DFT results

Calculations on Bi$_3$Gd$_5$ in P6$_3$/mcm, No. 193 with r2SCAN+rVV10 yield an elastic shear modulus of 30 GPa and a modulus of elasticity of 77 GPa.

Calculations on GeMn$_2$PrSi in I4mm, No. 107 with DFT-r2SCAN yield a ρ of 6.26 g/cc, a decomposition energy (negative if stable) of 2 meV/atom and a density of states at the Fermi energy of 0.48 per eV per atom.

Calculations on ordered HgSe$_{0.25}$S$_{0.75}$ in P$\bar{4}$3m, No. 215 with DFT-r2SCAN yield a ρ of 7.55 g/cc, a decomposition energy (negative if stable) of 29 meV/atom, a cohesion energy of 1.86 eV atom⁻¹ and a density of states at the Fermi energy of 0.00 per eV per atom.

Calculations on Ga$_5$Ni in I4/mcm, No. 140 with DFT-r2SCAN yield a bulk modulus B$_0$ of 91 GPa.

With DFT-r2SCAN, we obtain for spinel S$_4$Sc$_2$Zn(100) surface a surface energy γ of 0.60 J/m2.

With r2SCAN+rVV10, we obtain for La16MnCu15Sb32 in I-42m a mean atomic volume of 24.9 A^3/atom.

Calculations on AsLiSr(013) surface in Pnma, No. 62 with DFT-r2SCAN yield a surface energy γ of 0.76 J/m2.

With DFT-r2SCAN, we obtain for O$_5$SiW in Cc, No. 9 a ρ of 5.46 g/cc, a decomposition energy (negative if stable) of 46 meV/atom and a cohesion energy of 6.40 eV atom⁻¹.

With DFT-HSE06, we obtain for monoclinic strontium iron tungstate a heat of formation of -2.54 eV atom⁻¹.

With DFT-r2SCAN, we obtain for Ga$_3$Mg$_9$Sr in C2/m, No. 12 a ρ of 2.98 g/cc, a decomposition energy (negative if stable) of 42 meV/atom, a cohesion energy of 2.12 eV atom⁻¹ and a density of states at the Fermi energy of 0.38 per eV per atom.

With DFT-r2SCAN, we obtain for C$_3$Sc$_2$Ta(010) surface in Immm, No. 71 a surface energy γ of 1.55 J/m2.

With DFT-r2SCAN, we obtain for the (011) surface of Bi8In3Nb4MoO28 in P1 a surface energy γ of 0.75 J/m2.

With the study of a defect in HSE06 (with r2SCAN's lattice and size correction), we obtain for a Pb dopant on a Ho site in Ba$_3$Ho$_2$O$_6$ in I4/mmm, No. 139 (remark: 4f levels left out) a depth of the defect donor level from the conduction band edge (HSE06 hybrid functional) of 2.05 eV, a HSE06 defect acceptor level above the VBM of 1.94 eV and a HSE06 ionization energy of the deepest defect level, measured from the nearer band edge of 1.94 eV.

With DFT-r2SCAN, we obtain for Al$_6$In$_{17}$O$_{36}$Sb in P1, No. 1 a net spin moment of 0.00 Bohr magnetons per atom.

Calculations on ordered chalcopyrite zinc tin phosphide with r2SCAN+rVV10 yield a ρ of 4.57 g/cc, a decomposition energy (negative if stable) of -31 meV/atom and a cohesion energy of 3.32 eV atom⁻¹. When ZnSnP2 (I-42d) is measured, the density is 4.527 g/cm³ (chalcopyrite, X-ray).

With DFT-r2SCAN, we obtain for CuGdSb$_2$(111) surface in P4/nmm, No. 129 a surface energy γ of 0.80 J/m2.